First-principles data

Crystal & Symmetry & Case & Method & Remark & Calculated energy band gap [eV] & lab value \\
\hline
Mg$_{5}$CdPt$_{4}$Au$_{2}$ & I4/mmm & at 5 GPa & DFT-LDA & - & 0.0 & - \\
3R-NbS2 & R3m & +0.5% biaxial strain in the (0001) plane & OFR2 & - & 0.0 & unstrained NbS2 (2H, P63/mmc): band gap 0 eV (a metal, no gap) \\
Ca$_{6}$HfSe$_{5}$S$_{3}$ & Fmm2 & - & DD-RSH-CAM & - & 3.5 & - \\
HfNb$_{2}$N & P4/nmm & +3% biaxial strain in the (001) plane & r²SCAN & - & 0.0 & - \\
ZrTiC$_{2}$ & P4/mmm & - & r²SCAN-L & - & 0.0 & - \\
Zr$_{3}$AlC & Pm$\bar{3}$m & - & HSEsol & - & 0.0 & - \\
orthorhombic cadmium sulfate (CdSO4) & Cmcm & same cell size and shape as MgSO4 & DSH & - & 8.0 & - \\
ScTiAg$_{4}$ & P4/mmm & - & rVV10 & - & 0.0 & - \\
InGaAsP & P$\bar{4}$m2 & +1.5% uniaxial strain along [001] & DFT-LDA & doubtful: the gap is so narrow that the bands may be crossed or inverted & 0.1 & - \\
CNb$_{2}$ & P$\bar{3}$m1 & - & HSE & - & 0.0 & NbC0.5 (alloy, orthorhombic): band gap 0 eV (a metal, no gap) \\
HfZrB$_{2}$ & P4/mmm & - & optB88-vdW & - & 0.0 & - \\
Lu$_{2}$HfZrN$_{2}$O$_{4}$ & C2 & - & r²SCAN & - & 2.9 & - \\
YAg2Al & P63/mmc & on the lattice of YPd2Al & HSE & - & 0.0 & - \\
V$_{4}$FeMo$_{3}$ & Fmmm & - & r²SCAN+rVV10 & - & 0.0 & - \\
Sr$_{2}$OS & R$\bar{3}$m & - & LAK & - & 3.1 & - \\
Al4Te3SeAt4 & P1 & - & TASK & - & 2.5 & - \\